First-principles data

## gamma-Si3N4 (Fd-3m)
HSE06 results
mean electron effective mass: 0.37 electron masses
experimental value: Si3N4 (amorphous): electron mass = 0.5 m_e (film, approximate value)

## tetragonal Al₂SiS (No. 122)
r2SCAN+D4 results
mean electron effective mass: 0.34 electron masses

## rhombohedral ZrSHBr (No. 160)
vdW-DF3-opt1 results
mean electron effective mass: 0.86 electron masses

## monoclinic TaNbVO₆ (No. 8)
AK13 results
remark: doubtful
mean electron effective mass: 1.75 electron masses

## monoclinic CdPSe₂S (No. 12), 2D sheet, 2 monolayers
r2SCAN+D3(BJ) results
mean electron effective mass: 0.21 electron masses

## orthorhombic LaBiO₃ (No. 62)
r2SCAN results
remark: doubtful
mean electron effective mass: 0.98 electron masses

## HfZrSnS6 (R3)
r2SCAN+D3(BJ) results
mean electron effective mass: 0.57 electron masses

## Ge4SSe3 (P21/m), sheet, 1 layer
HSE06 results
mean electron effective mass: 0.18 electron masses

## orthorhombic CdZn₄S₂Se₃ (No. 44)
r2SCAN+D3(BJ)-ATM results
mean electron effective mass: 0.14 electron masses

## MgAs2 (Pna21)
TASK results
mean electron effective mass: 0.49 electron masses

## Sb2STe2 (R-3m), sheet, 2 layers
HISS results
mean electron effective mass: 0.11 electron masses

## monoclinic MgLi₂SiSe₂S₂ (No. 5)
HSE06 results
mean electron effective mass: 0.30 electron masses

## monoclinic RbLiZnO₂ (No. 12)
r2SCAN results
mean electron effective mass: 0.36 electron masses

## orthorhombic CuAgSb₂S₄ (No. 31)
LDA results
mean electron effective mass: 0.34 electron masses

## orthorhombic ScSCl (No. 59)
HSE06+D3 results
mean electron effective mass: 0.82 electron masses

## monoclinic Sr₄Zn₂As₂BiSb (No. 8)
WC results
remark: doubtful: the gap is so narrow that the bands may be inverted
mean electron effective mass: 0.49 electron masses